Calculated properties

1. ReB2/InP (001) interface: r²SCAN specific interfacial energy 2.35 J/m²
2. Sc2Pt/diamond (001) interface: r²SCAN specific interfacial energy 3.16 J/m²
3. RhTe2 on Si(111): r²SCAN specific interfacial energy 0.19 J/m²
4. ZrSi2/Si (110) interface, with segregated P: r²SCAN specific interfacial energy 1.03 J/m²
5. HfSn on InP(001): r²SCAN specific interfacial energy 0.16 J/m²
6. Rh2Sn/AlN (000-1) interface: r²SCAN specific interfacial energy 2.27 J/m²
7. Ti2Ga/AlGaN2 (000-1) interface: r²SCAN specific interfacial energy -0.94 J/m²
8. ZrRh3 on 4H-SiC(0001): r²SCAN specific interfacial energy 0.86 J/m²
9. ScRe2 on AlGaN2(000-1): r²SCAN specific interfacial energy 0.73 J/m²
10. NbB on ZnO(0001): r²SCAN specific interfacial energy -0.27 J/m²
11. VCoSi/SiGe (110) interface: r²SCAN specific interfacial energy 1.36 J/m²
12. NbRh3 on InAlP2(001): r²SCAN specific interfacial energy -0.32 J/m²
13. Pt2Si on AlN(000-1): r²SCAN specific interfacial energy 1.98 J/m²
14. Re/GaP (110) interface: r²SCAN specific interfacial energy 1.27 J/m²
15. Ti2Pd3/4H-SiC (000-1) interface: r²SCAN specific interfacial energy 1.51 J/m²
16. Mo3Si on Si(110), with segregated Pt: r²SCAN specific interfacial energy 0.84 J/m²
17. Hf/AlP (110) interface: r²SCAN specific interfacial energy -0.18 J/m²
18. SrSi/ZnO (000-1) interface: r²SCAN specific interfacial energy -3.19 J/m²
19. ScAg4 on InP(001): r²SCAN specific interfacial energy 0.24 J/m²
20. VP4/c-BN (001) interface: r²SCAN specific interfacial energy 4.21 J/m²
21. HfGa2/Ge (001) interface: r²SCAN specific interfacial energy 0.74 J/m²
22. MoSi2/AlN (10-10) interface: r²SCAN specific interfacial energy 2.60 J/m²
23. TiAl2 on 4H-SiC(000-1): r²SCAN specific interfacial energy 1.57 J/m²
24. VB/3C-SiC (001) interface: r²SCAN specific interfacial energy 2.58 J/m²
25. V3Si/Cd2SeTe (001) interface: r²SCAN specific interfacial energy 0.98 J/m²
26. Hf2Ga on ZnO(0001): r²SCAN specific interfacial energy -5.59 J/m²
27. Zr5Pb3/SiGe (110) interface: r²SCAN specific interfacial energy -0.20 J/m²
28. NbRh/BAs (001) interface: r²SCAN specific interfacial energy 0.93 J/m²
29. RhGa on SiGe(001): r²SCAN specific interfacial energy 0.58 J/m²
30. Ru2Si/Si (001) interface, with segregated Er: r²SCAN specific interfacial energy -0.50 J/m²
31. CaSi/ZnSe (001) interface: r²SCAN specific interfacial energy -1.37 J/m²
32. Ti2AlC/InGaAs2 (110) interface: r²SCAN specific interfacial energy -0.18 J/m²